{"formula": "CdIn2Se4", "sg": "I-42m", "case": "(101) surface, 10.4 Å film", "xc": "PBE+D3", "ionisation energy [eV]": 5.7}
{"formula": "Pt3Se4Te2", "case": "two-dimensional structure", "xc": "HSE", "ionisation energy [eV]": 5.7}
{"formula": "GaInS2", "case": "two-dimensional structure", "xc": "GGA-PBE", "ionisation energy [eV]": 6.3}
{"formula": "Li6O6Te", "sg": "R-3", "case": "(10-11)-oriented surface, 10.0 Å slab", "xc": "GGA-PBE", "ionisation energy [eV]": 5.0}
{"formula": "Al4As5Ga", "sg": "I-4", "case": "(100)-oriented surface, 9.0 Å slab", "xc": "HSE", "ionisation energy [eV]": 5.3}
{"formula": "Sb2Se5Sn2", "sg": "Cm", "case": "(010)-oriented surface, 5.9 Å slab", "xc": "LDA", "ionisation energy [eV]": 5.1}
{"formula": "BiGeScTe4", "case": "neutral tellurium vacancy (V_{Te}) (next to 3 Ge and 3 Sc) in a sheet, 28-atom supercell", "xc": "GGA-PBEsol", "remark": "doubtful", "ionisation energy [eV]": 5.3}
{"formula": "GeSi", "sg": "Pnma", "case": "(100)-oriented surface, 13.1 Å slab, dangling bonds saturated with H", "xc": "r²SCAN", "ionisation energy [eV]": 4.5}
{"formula": "Al2GaLi3O6", "sg": "C2/m", "case": "(100)-oriented surface, 4.3 Å slab", "xc": "PBE0@PBE", "ionisation energy [eV]": 6.2}
{"formula": "wurtzite TeZn", "case": "(10-10)-oriented surface, 3.7 Å slab", "xc": "HSE06@PBE", "ionisation energy [eV]": 5.9, "experiment": "TeZn (phase not stated): ionisation energy = 5.76 eV (photothreshold)"}
{"formula": "HgPbTe2", "sg": "R3m", "case": "two-dimensional structure, 1-layer-thick film", "xc": "SCAN", "ionisation energy [eV]": 5.3}
{"formula": "wurtzite GaP", "sg": "P63mc", "case": "(10-10) surface, 10.0 Å film", "xc": "GGA-PBE", "ionisation energy [eV]": 5.3, "experiment": "GaP (F-43m): ionisation energy = 6 eV (approximate)"}
{"formula": "Ga2Se3", "case": "(010)-oriented slab, t ≈ 12 Å, outermost Se atoms replaced with S", "xc": "PBE0@PBE", "ionisation energy [eV]": 6.5}
{"formula": "AlAs5Ga4", "sg": "I-4", "case": "(100)-oriented surface, 18.0 Å slab", "xc": "GGA-PBE", "ionisation energy [eV]": 4.9}
{"formula": "příbramite (CuSbSe2)", "sg": "Pnma", "case": "(010) surface, 10.1 Å film", "xc": "GGA-PBE", "ionisation energy [eV]": 4.9, "experiment": "CuSbSe2 (Pnma): ionisation energy = 4.88 eV (hydrazine solution-processed film)"}
{"formula": "alpha-NaVO3", "sg": "C2/c", "case": "(001) surface, 11.2 Å film", "xc": "LDA", "ionisation energy [eV]": 7.2}
{"formula": "Si3GeSn2", "sg": "Imm2", "case": "(100) surface, 4.1 Å film, hydrogen-capped", "xc": "HSE", "ionisation energy [eV]": 5.3}
{"formula": "Cd2MgO4Zn", "sg": "P3m1", "case": "(11-20)-oriented surface, 5.1 Å slab", "xc": "GGA-PBEsol", "ionisation energy [eV]": 5.6}
{"formula": "HfPtS2Se2", "sg": "Imm2", "case": "(110) surface, 5.3 Å film", "xc": "RPBE", "ionisation energy [eV]": 5.5}
{"formula": "InScAl2O6", "sg": "P21/c", "case": "(001) surface, 7.7 Å film", "xc": "GGA-PBE", "ionisation energy [eV]": 5.9}
{"formula": "CsKSe", "sg": "F-43m", "case": "(110) surface, 5.7 Å film", "xc": "GGA-PBEsol", "ionisation energy [eV]": 3.2}
{"formula": "Al2LiNaO4", "sg": "C2/m", "case": "(010)-oriented surface, 7.1 Å slab", "xc": "PBE+D2", "ionisation energy [eV]": 5.3}
{"formula": "Bi2Te3", "sg": "R-3m", "case": "two-dimensional structure, 1-layer-thick film", "xc": "PBE+D3(BJ)", "ionisation energy [eV]": 5.4, "experiment": "Bi2Te3 (R-3m): ionisation energy = 5.3 eV (photoemission threshold)"}
{"formula": "YSc2AlN4", "sg": "R3m", "case": "(11-20) surface, 6.3 Å film", "xc": "LDA", "ionisation energy [eV]": 3.7}
{"formula": "MgSeTe2Zn2", "sg": "Imm2", "case": "(100)-oriented surface, 6.4 Å slab", "xc": "PBE+D4", "ionisation energy [eV]": 5.2}
{"formula": "α-cristobalite GeO2", "sg": "P41212", "case": "(001) surface, 18.0 Å film", "xc": "HSE06@PBE", "ionisation energy [eV]": 9.4}
{"formula": "MoSe4W", "sg": "Pmma", "case": "two-dimensional structure, 1-layer-thick film", "xc": "vdW-DF-cx", "ionisation energy [eV]": 5.3}
{"formula": "Al6SSe2Te3", "case": "two-dimensional structure", "xc": "HSEsol", "remark": "doubtful", "ionisation energy [eV]": 5.7}
{"formula": "Sb2Te3", "sg": "Pnma", "case": "sheet, 2 layers", "xc": "PBE+D3(BJ)", "ionisation energy [eV]": 4.6}
{"formula": "Cl3CsMg", "case": "(11-20)-oriented slab, ~7 Å thick, indexed on the ordered crystal's axes, outermost Cl replaced by I", "xc": "PBEsol+D3(BJ)", "ionisation energy [eV]": 6.0}
{"formula": "SSe4Sn3Te", "case": "two-dimensional structure", "xc": "GGA-PBE", "remark": "doubtful", "ionisation energy [eV]": 5.3}
{"formula": "AsGa2N", "sg": "P3m1", "case": "(11-20)-oriented surface, 7.1 Å slab", "xc": "GGA-PBEsol", "ionisation energy [eV]": 5.0}